Computed values

Q: What does r2SCAN+rVV10 give for the etch reaction ZnF2(s) + Hdmae(g) → ZnF(dmae)(g) + HF(g) (dmae = 2-dimethylaminoethoxide) of bulk ZnF2 in P42/mnm?
A: The overall energy of reaction per atom etched is 2.50 eV.

Task: estimate the LDA on r2SCAN+rVV10 geometries result for a substrate-free Hf0.5Zr0.5O2 film 3 cation layers thick, cut parallel to the (101) plane of the tetragonal P42/nmc crystal (indexed on a 3.6 × 3.6 × 5.2 Å cell, Hf and Zr in alternate planes, in-plane lattice relaxed, with areas as cut, bare) (remark: not checked against measurements).
Answer: specific surface energy (mean of both faces) 1.07 J/m2

Task: estimate the HSE06 on r2SCAN geometries result for F-43m BAs with [Te_As] = 1.1×10²¹ cm⁻³ (3.12% of As sites) (periodic charge-neutral doping, pristine r2SCAN lattice constants, SOC not included) (remark: not checked against measurements).
Answer: VBM energy of the doped crystal relative to the pristine VBM, after alignment at the host cores -0.051 eV, spectral weight PKm(k) of the valence band edge state 100 %, Te contribution to the valence band maximum 2.1 %, conduction-band shift ΔEc relative to the undoped crystal, aligned at the host cores -0.113 eV, unfolded weight at the conduction band edge Ec 99 % and proportion of the CBM wavefunction residing on Te 6.7 %

Task: estimate the HSE06 on r2SCAN geometries result for interstitial Li at the C core of the basal 90° Shockley partial in SiC in P63mc (4H polytype, Burgers vector 1/3⟨1-100⟩, line along ⟨11-20⟩, glide plane (0001), core structure: glide set, with the single-period reconstruction, one defect per 12.3 Å of line) (remark: the same calculation in r2SCAN missed its lab check in Si; the clean core has a lower form, which was corrected for).
Answer: segregation energy to the dislocation for charge state +1, sign chosen so that positive means attraction 0.83 eV

Q: What does HSE give for Ag_In in bixbyite In2O3 (ground-state configuration in each charge state) (remark: its two charges lie on unlike sites or axes; not checked against measurements)?
A: The charge-state transition level (0/+) referenced to the VBM is 0.82 eV, the pressure coefficient of the energy separation from the VBM up to the (+1/0) level is 20 meV/GPa and the shift per unit pressure of the (+1/0) trap depth measured from the conduction band edge, EC − ET is 17 meV/GPa.

Task: estimate the r²SCAN result for interstitial Co in Dy2O3 in Ia-3.
Answer: Bader charge on Co for defect charge state q = +4 1.50 e, Bader charge on Co for defect charge state q = +3 1.27 e, Bader charge on Co for defect charge state q = +2 1.14 e, Bader charge on Co for defect charge state q = +1 0.68 e and Bader charge on Co for defect charge state q = -1 -0.24 e

Q: What does r²SCAN give for Al substituting for Si at the coincidence interface of Si-terminated CoSi2(111) with N-terminated wurtzite AlN(000-1) (substituting on the most open Si site, one solute atom per 1.10 nm², matched at 9:13 surface cells, rotated by 13.9°, AlN strained by 0.7% and 0.7%) (remark: not checked against measurements; an idealized interface, with no sites tried inside the AlN)?
A: The E_seg relative to a substitutional site in bulk CoSi2 (negative if bound) is -0.38 eV.

Q: What does GGA-PBEsol give for the band of the symmetric C-H stretch of CH3 bonded to Si (one mode per cell) at the reacting site after the step SiH3CH3(g) → SiH2CH3* + H* (at the two atoms of one dimer (bare Si and bare Si)) on clean Si0.5Ge0.5(001)-2×1 slab (in-plane cell area of 2.5 nm²) (remark: not checked against measurements; the product may have lower forms; rough, from few k-points)?
A: The IIR per cell (in-plane, x + y) is 3.8 km/mol.

Q: What does transition-state theory on rev-vdW-DF2//r2SCAN+rVV10 give for the reaction In(CH3)2* → InCH3* + CH3* (decomposition of an adsorbed fragment; the group's CH3 moves to a surface In atom that is three or more bonds from its site, and its In atom bonds to a surface N atom that is two bonds from its site) at two bonded surface atoms (In-H and N-In(CH3)2) on otherwise unpassivated InN(10-10) surface (A = 1.61 nm² per surface cell) (remark: r2SCAN+rVV10 missed its lab check on barriers; the surface rearranged as it relaxed)?
A: The log₁₀ of the first-order rate constant for crossing the barrier from the start of the path, in s⁻¹, at 400 °C is 10.4, the log₁₀ of the first-order rate constant for crossing the barrier from the start of the path, in s⁻¹, at 550 °C is 10.7 and the log₁₀ of the first-order rate constant for crossing the barrier from the start of the path, in s⁻¹, at 700 °C is 10.9.

Task: estimate the B3LYP-D4/C-PCM result for the first TS in the Sn-O bond-breaking reaction of HF2⁻(aq) with the SnO model cluster Sn(OH)-OSnOH (3 further explicit waters, etchant at 1 mol/L, a path on which the metal first binds the new group; at this point: Sn-F forms and H transfer).
Answer: Sn–O_LG distance (LG: leaving group) 2.179 angstrom, magnitude of the imaginary vibrational frequency 726 cm⁻¹, length of the forming Sn–F bond 2.317 angstrom and angle between the forming bond and the leaving-group bond 83 deg

Q: What does harmonic transition-state theory on rev-vdW-DF2 give for the reaction Si3H8* → SiH3SiHSiH3* + H* on Mo/Si-terminated tetragonal MoSi2(110) (remark: this method missed its lab check on barriers; it probably has a faster way to split)?
A: The log10 of the probability of reaction per surface impingement from the gas at 300 °C is 0.0.

Task: estimate the PBE0-D3(BJ)//ωB97X-D3(BJ) result for the gas-phase dissociative ionization e⁻ + LaCp2(SH) → LaCp2 + SH⁺ + 2 e⁻ (remark: not checked against measurements).
Answer: thermochemical reaction threshold ΔE(0 K) 14.33 eV

Q: What does ωB97M-V/C-PCM//B3LYP-D4 give for the wet-etch step in which HF in water breaks the Y-O bond of the Y2O3 cluster model Y(OH)2(H2O)-OY(OH)2(H2O) (with 3 extra explicit water molecules and 1 M etchant, route where the new group first attaches to the metal) (remark: this method missed its lab check; the change with temperature is unreliable; the metal has fewer neighbors than in many solids, so may react far more easily than its film; the metal may hold too few waters; ωB97M-V's barriers on metals are below measured ones; forms with a further bridge, which can be much lower, were left out)?
A: The log10(k_Eyring/s⁻¹) per bond at 80 °C with 1 mol/L etchant is 3.7.

Task: estimate the r²SCAN result for Ca diffusion by exchange with a vacancy in NbC (niobium carbide) in Fm-3m (at a Nb lattice site with a paired Nb vacancy, rich limits bounded by the pure elements or by spontaneously forming vacancies, no competing compounds included) (remark: this method missed its lab check; diffusion in real samples may be far faster).
Answer: Nb-rich activation energy for diffusion via equilibrium vacancies 8.07 eV and C-rich activation energy for diffusion via equilibrium vacancies 8.00 eV

Task: estimate the LAK ΔSCF on r2SCAN geometries result for a Ti atom (bonded to 3 N at 2.03 to 2.08 Å, 1 O at 2.37 Å and 1 Si at 2.54 Å; bonded to the added Si; in the electrode's outer plane that the polarization points towards) at Si on Hf's site (2.0 Å into the orthorhombic Hf0.5Zr0.5O2 from the electrode's outer plane that the polarization points towards) in a stack of orthorhombic Hf0.5Zr0.5O2 between TiN(111) electrodes with 5.6 more O per nm² (remark: atoms' shifts narrowly missed their lab check; one small model of the interface; the oxide has a head-to-head domain wall; includes a wider rearrangement of the stack; atoms move off their sites).
Answer: Ti 2p CLS vs. the same atom with the defect absent -0.47 eV

Task: estimate the r²SCAN result for a V_O complex with 2 N replacing 2 neighboring O, near the a-SiO2/a-InGaZnO4 interface (6.4 Å from interface 1 on the amorphous InGaZnO4 side) (remark: one site in one model; the glass itself may hold the carrier; the defect moves or rebonds away from this site; an unsure charge correction; the same calculation in HSE06 missed its lab check).
Answer: (+6/+5) charge transition level above the VBM of amorphous InGaZnO4 1.28 eV

Q: What does RPBE//rev-vdW-DF2 give for the reaction Hf(NH2)Br4* → Hf(NH)Br4* + H* on Hf/N-terminated HfN(100) (remark: this method puts whole depositions too far uphill)?
A: The reaction energy with each species adsorbed separately is -0.36 eV.

Q: What does PBEsol on HSE06 geometries give for Rh_Al in alpha-Al2O3 (+1 charge state, S = 1/2, symmetry close to C1)?
A: The total spin population on the Al atoms is 0.02 electrons, the total spin population on the O atoms is 0.39 electrons and the total spin population on the Rh atoms is 0.60 electrons.

Task: estimate the RPBE at r2SCAN's lattice result for Sn on In's site next to interstitial H in zinc-blende InP in F-43m (charge 0, C3v symmetry).
Answer: H-P bond distance at the defect in the 64-site cell with one k-point 1.455 angstrom

Q: What does r2SCAN+rVV10 give for an S vacancy near the interface of amorphous Al2O3 on monolayer MoS2 (1L-MoS2 side of interface 1, defect-interface separation 1.5 Å) (remark: one site in one model; shallow levels aren't counted; a broken-symmetry spin state)?
A: The energetically favored charge state with EF at the top of the valence band of monolayer MoS2 is 0.00 e and the energetically favored charge state for a Fermi energy at the bottom of the conduction band of single-layer MoS2 is -1 e.

Task: estimate the r2SCAN+rVV10 result for a surface O atom (bonded to Ta, and to Al of the adsorbate; 1.2 Å below the adsorbate-free surface's top heavy atom) beside the adsorbed product of the step O-H* + O-AlMe2* → (O)2AlMe* + CH4 (earlier: AlMe3 monomer binds at O-H and loses Me as CH4) on amorphous Ta2O5 with a surface OH density of 4.7 nm⁻² (0.79 nm⁻² coverage) (remark: one small patch, and a learned potential made the glass; the surface is metastable, as it has a lower form; the product may have lower forms).
Answer: d(O–Ta) 1.87 angstrom and distance from surface O to the bonded Al atom of the adsorbate 1.75 angstrom

Q: What does rev-vdW-DF2 give for W(CH3)6 adsorbed on Si-terminated tetragonal WSi2(112) precovered with 3.2 N(CH3)2 per nm² (in-plane cell area 1.24 nm²)?
A: The maximum W-C bond length within the adsorbate is 2.19 angstrom.

Task: estimate the harmonic transition-state theory on optB88-vdW//rev-vdW-DF2 result for the reaction NiCp(NO)* → Ni(NO)* + (Cp)* on Ni/Si-terminated NiSi(111) precovered with 4.3 I per nm² (in-plane cell area 1.16 nm²) (remark: the same calculation in rev-vdW-DF2 missed its lab check on clean surfaces' barriers; the layer rearranges into a higher form than its reference, and a lower one may exist; the saddle has no imaginary mode on a rigid slab; DFT didn't follow the whole path; the saddle is mainly another motion than the bond's breaking; may be too fast, as any rise to the separated fragments isn't counted; further bonds break past the saddle).
Answer: log10 of the rate constant of the forward reaction in s⁻¹ at 200 °C -5.2, log10 of the rate constant of the forward reaction in s⁻¹ at 300 °C -2.2 and log10 of the rate constant of the forward reaction in s⁻¹ at 400 °C 0.0

Task: estimate the ωB97M-V/SMD//B3LYP-D4 result for the reaction of H3O⁺(aq) with the low-k SiOCH model cluster Si(CH3)2(OH)-OH that hydrolyzes the Si–O bond (with 3 extra explicit water molecules and 1 M etchant, via an associative route) (remark: this method missed its lab check; probably too high, as the hydronium must stay beside the bond).
Answer: in vacuo electronic energy contribution to the free energy of activation at 25 °C -58.3 kJ mol⁻¹, continuum solvation contribution to ΔG‡ at 25 °C 56.3 kJ mol⁻¹, zero-point correction to the Gibbs free energy barrier at 25 °C 19.7 kJ mol⁻¹, thermal correction to ΔH‡ at 25 °C (ZPE not included) -3.3 kJ mol⁻¹ and ΔG‡ − ΔH‡ at 25 °C (entropic term, −TΔS‡) 59.4 kJ mol⁻¹